## anti-Ruddlesden–Popper Ba4As2O (space group I4/mmm)
G0W0 with spin-orbit coupling results
computed band gap E_g: 1.54 eV

## Ag8IrV7F48 (silver iridium vanadium fluoride) (space group P-1)
r2SCAN results
computed band gap E_g: 0.34 eV

## Pb8CrZr7O24 (space group Pm-3m)
r²SCANh results
computed band gap E_g: 1.65 eV

## Fe3GaN (iron gallium nitride) (space group R-3m)
r2SCAN results
computed band gap E_g: 0.00 eV

## YHf2N3 (yttrium hafnium nitride) (space group P-3m1)
r²SCAN+rVV10 results
computed band gap E_g: 0.00 eV

## orthorhombic Cu8GeS6
HSE06 results
computed band gap E_g: 1.71 eV

## Cu3AuIn4Te8 (copper gold indium telluride) (space group P1)
HSE06 results
computed band gap E_g: 0.80 eV

## Rb4HfSe4 (space group P42/nmc)
G0W0 with spin-orbit coupling results
computed band gap E_g: 4.46 eV